Simulation summary

Formula & Symmetry & Functional & Result & expt. \\
\hline
orthorhombic Cr$_2$F$_5$ (chromium fluoride) & Imma, No. 74 & r²SCAN+U & density 3.04 g/cm³ & - \\
cubic AgMn$_2$Te$_4$ (silver manganese telluride) & Fd$\bar{3}$m, No. 227 & DFT-PBE & density 6.26 g/cm³; energy above competing phases 15 meV/atom; cohesive energy 3.02 eV/atom; states at Fermi level 0.44 per eV per atom & - \\
orthorhombic Rb$_2$K$_5$Br$_7$ (rubidium potassium bromide) & Immm, No. 71 & DFT-r2SCAN & density 2.72 g/cm³; energy above competing phases 33 meV/atom; cohesive energy 3.03 eV/atom & - \\
Cs2ThCl6 & Fm-3m & r²SCAN+rVV10 & density 3.94 g/cm³; energy above competing phases 17 meV/atom; cohesive energy 4.29 eV/atom & - \\
LiOH·2H2O & Pm & DFT-PBE & density 1.30 g/cm³; energy above competing phases 47 meV/atom; cohesive energy 3.66 eV/atom & - \\
orthorhombic SrLaReC$_2$ (strontium lanthanum rhenium carbide) & Pnma, No. 62 & DFT-PBE & density 7.29 g/cm³; energy above competing phases 60 meV/atom; cohesive energy 5.97 eV/atom; states at Fermi level 0.59 per eV per atom & - \\
hexagonal Lu$_2$Ni$_3$Si (lutetium nickel silicide) & P6$_3$/mmc, No. 194 & DFT-PBE & density 10.17 g/cm³; energy above competing phases 1 meV/atom; cohesive energy 5.19 eV/atom; states at Fermi level 0.48 per eV per atom & - \\
LiCuS & P42/mmc & r²SCAN+rVV10 & density 3.37 g/cm³; cohesive energy 3.67 eV/atom & - \\
rhombohedral Tl$_3$Be$_2$Br$_{11}$ (thallium beryllium bromide) & R32, No. 155 & r²SCAN+rVV10 & density 5.48 g/cm³; energy above competing phases 43 meV/atom; cohesive energy 2.75 eV/atom & - \\
K2CuNbSe4 & Fddd & DFT-r2SCAN & density 3.87 g/cm³; energy above competing phases 8 meV/atom; cohesive energy 3.87 eV/atom & - \\
hexagonal Mn$_3$Ni$_3$SbAs$_2$ & P$\bar{6}$2m, No. 189 & DFT-r2SCAN & density 7.70 g/cm³; energy above competing phases 88 meV/atom; cohesive energy 3.86 eV/atom; states at Fermi level 0.35 per eV per atom & - \\
cubic MgCl$_2$ (magnesium chloride) & Pa$\bar{3}$, No. 205 & DFT-r2SCAN & density 2.61 g/cm³; energy above competing phases 115 meV/atom & MgCl2 (R-3m): density = 2.325 g/cm³ (298 K) \\